## H-passivated Si(001)-(2×1) with −1.5% biaxial in-plane strain, neutral S atom on Si's site, 2.29 nm² surface cell
r2SCAN+rVV10 results
remark: this method missed its lab check
E_seg(9→3), inter-row site, negative = favourable: 0.16 eV
fourth-layer segregation energy between the dimer rows, referenced to the ninth layer, negative if favourable: 0.08 eV
fourth-layer segregation energy under a dimer row, referenced to the ninth layer, negative if favourable: 0.05 eV
E(layer 6) − E(layer 9): 0.00 eV
segregation energy, layer 9 → top layer, referenced to ½ H₂ for the H released from that site, negative if favourable: -1.23 eV